Formula  Symmetry  System  Theory  Refractive index at 589 nm, if that lies below the direct gap  Birefringence at 589 nm, if that lies below the direct gap
K15Sc7Ir8O30  C2/m  gap: HSE06, wavelength: 589, thickness: 500  r2SCAN with independent particles and HSE06's gap, at 589 nm  2.12  0.193
Al2Ge5O13  C2/c  gap: G0W0, wavelength: 589, thickness: 500  r2SCAN+rVV10 with independent particles and G0W0's gap, at 589 nm  1.85  0.044
Ca3(BO3)2  R-3c  gap: HSE06, wavelength: 589, thickness: 500  r2SCAN with independent particles and HSE06's gap, at 589 nm  1.73  0.095
CuLiP2N4  I-4  gap: HSE06, wavelength: 589, thickness: 500  r2SCAN with independent particles and HSE06's gap, at 589 nm  2.18  0.004
Ga5O6N  C2/m  gap: G0W0, wavelength: 589, thickness: 500  r2SCAN+rVV10 with independent particles and G0W0's gap, at 589 nm  1.91  0.026
Rb2VSe3  C2/m  gap: HSE06, wavelength: 589, thickness: 500  r2SCAN+rVV10 with independent particles and HSE06's gap, at 589 nm  2.29  0.392
TiThO4  I41/a  gap: HSE06, wavelength: 589, thickness: 500  r2SCAN with independent particles and HSE06's gap, at 589 nm  2.15  0.075
V7Li2Si4S16  P1  gap: HSE06, wavelength: 589, thickness: 500  r2SCAN+rVV10 with independent particles and HSE06's gap, at 589 nm  2.58  0.095